First-principles data

r²SCAN gives CsLi₅Nb₆O₁₂ [P-3, #147] a volume of 11.8 Å³/atom.

HSE gives ZnAl₂SiAs₄ [Pmn2₁, #31] a net moment of 0.00 μB/atom.

revTPSS gives IrPt [C2/m, #12] an energy of formation of 0.02 eV/atom.

HSE predicts that chrysoberyl (beryllium aluminate) has a calculated least direct gap of 8.38 eV, a density of 3.72 g/cm³ and an energy above competing phases of -17 meV/atom. When BeAl2O4 (Pnma) is measured, the band gap is 9.0 eV (chrysoberyl, single crystal) and the density is 3.65 g/cm³ (orthorhombic, 298 K).

r2SCAN+rVV10 predicts that CsLi₃Ba₄Sb₃ [P-6m2, #187] has a shear modulus of 9 GPa and a Young's modulus of 23 GPa.

r²SCAN predicts that ScTiNiSi₂ [C2/m, #12] has an energy of formation of -0.84 eV/atom.

r2SCAN+U gives Rb₂V(PO₄)₂ [P-1, #2] a density of 3.38 g/cm³ and an energy above competing phases of 35 meV/atom.

HSEsol predicts that Ag₁₅PbZnGa₈Al₇Se₃₂ [P-4, #81] has a volume of 24.4 Å³/atom.